Computed values

With ωB97X-D3(BJ), we obtain for gaseous MoCl2(PMe3)⁻ (sextet, anion of: dichloro(trimethylphosphine)molybdenum) (remark: a ground state's spin is unsure) a zero-point energy E<sub>ZP</sub> of 3.176 eV.
Calculations on an O atom (of a hydroxyl; neighbours Zn at 2.08 Å (which has 5 O), Zn at 2.10 Å (4 O), In at 2.35 Å (3 O); H at 0.969 Å; 0.97 Å from the defect) at interstitial H (charge -1; as a hydroxyl; nearest metals Zn at 2.3 Å, Zn at 2.5 Å, Zn at 2.6 Å, In at 2.9 Å and Zn at 2.9 Å) in amorphous InGaZnO_x (In/Ga/Zn molar ratio 1/1/2) with r2SCAN ΔSCF (remark: a learned potential made the glass; it may ionize in a larger cell; metals trap two of the electrons, and in HSE06 such forms are almost never as stable as charge +1; includes a lasting rearrangement of the glass; without the cell's charged background, about 0.2 eV higher per unit of positive charge) yield an O 1s XPS binding energy shift vs. the mean over O atoms in the defect-free film of 1.24 eV.